[DFT-PBEsol] Ni₄Mn₄Fe [I4/mmm] (remark: not the ground state; doubtful): formation energy = 0.00 eV/atom
[DFT-r2SCAN] PtRu₆Rh [P-6m2]: density = 13.69 g/cm³, mean distance to the nearest neighbour = 2.658 Å, lattice constant a = 5.430 Å, lattice constant c = 4.297 Å, mean distance from the Ru site to its 12 nearest neighbours = 2.687 Å
[DFT (LDA)] WRuCo4 [F-43m]: net magnetic moment = 0.32 μB/atom
[PET-OMat-S (machine-learned potential)] Ir₃MoZr₄ [I4/mmm]: lowest optical phonon at the zone centre (negative if imaginary) = 75.08 cm⁻¹
[DFT-PBEsol] NiPtCo₃Cu₅ [P4mm] (remark: doubtful): density of states within about 0.2 eV of the Fermi level = 1.098 states/eV per atom, spin polarisation near the Fermi level = -64.92 %
[DFT-r2SCAN] ZnCd₂S₃ [Cc]: theoretical band gap = 1.80 eV
[DFT-HSE06] InScLa₂O₆ [C2/m] (remark: doubtful): hole mass (harmonic mean over directions) = 2.026 m_e
[DFT (LDA)] arsenic(III) selenide (As₂Se₃) [C2/m], under 1.5 GPa pressure: hole mass (harmonic mean over directions) = 0.233 m_e
[DFT-PBEsol] AlCu₂Eu [R-3m]: lowest optical phonon at the zone centre (negative if imaginary) = 85.31 cm⁻¹
[DFT-r2SCAN] B₂Al₄Sb₃As₃ [P3m1]: density = 4.428 g/cm³, mean distance to the nearest neighbour = 2.345 Å, lattice constant a = 3.949 Å, lattice constant c = 19.98 Å, mean distance from the B site to its 4 nearest neighbours = 2.332 Å
[DFT-HSE06] CuFeTi₂ [P4/mmm]: elastic constant C13 = 138.3 GPa, elastic constant C33 = 223.9 GPa, elastic constant C44 = 88.76 GPa, Poisson's ratio (Hill average) = 0.301, longitudinal speed of sound in a polycrystal = 6.468 km/s, transverse speed of sound in a polycrystal = 3.452 km/s
[DFT-PBEsol] Np₂Te₅ [P4₂/nmc], uniaxial ε_[110] = +1.5%, ε⊥ = 0: density of states within about 0.4 eV of the Fermi level = 1.980 states/eV per atom, spin polarisation near the Fermi level = 86.91 %, energy relative to the unstrained cell = 1.650 meV/atom, uniaxial stress, positive in tension = 1.389 GPa
[HSE12s] OsRu₃Te₄Se₄ [C2/m], uniaxial strain ∥ [100]: -0.75%: theoretical band gap = 0.63 eV
[DFT-r2SCAN] Mn₄MgCaO₁₀ [Amm2] (remark: not the ground state): formation energy = -2.03 eV/atom
[DFT (LDA)] alpha-oxygen, initially C2/c: volume = 14.7 Å³/atom
[DFT-PBEsol] NiTa [Pm-3m] (remark: without LO-TO splitting): highest zone-center phonon frequency = 140 cm-1
[DFT-PBEsol] CdBaSb₂ [P4/nmm]: theoretical band gap = 0.00 eV
[DFT-PBEsol] K2CO3 [P21/m], on the lattice of Ag2CO3: mean distance to the nearest neighbour = 1.684 Å, mean distance from the K site to its 3 nearest neighbours = 2.512 Å
[DFT-PBEsol] Ni₃Ti₃Si₂Ge [P-6]: formation energy = -0.82 eV/atom
[MACE-MPA-0 (machine-learned potential)] CuNaS [Cmcm]: volume = 18.7 Å³/atom
[DFT-PBEsol] BiSbS₃, ultrathin sheet: mean distance to the nearest neighbour = 2.657 Å, height between the outermost atoms = 6.535 Å, lattice constant a = 3.921 Å, lattice constant b = 6.865 Å, mean distance from the S site to its first shell of neighbours = 2.805 Å
[PET-MAD-S 1.6 (machine-learned potential)] Hf2Ti2Cu3 [P3m1]: elastic constant C44 = 39.97 GPa, Poisson's ratio (Hill average) = 0.310, longitudinal speed of sound in a polycrystal = 4.349 km/s, transverse speed of sound in a polycrystal = 2.280 km/s, elastic Debye temperature = 302.5 K
[DFT-PBEsol] Cd₂Pb₃S₅ [I4/mmm]: formation energy = -0.52 eV/atom
[PET-OMat-S (machine-learned potential)] NiV₆P [P3]: bulk modulus = 186 GPa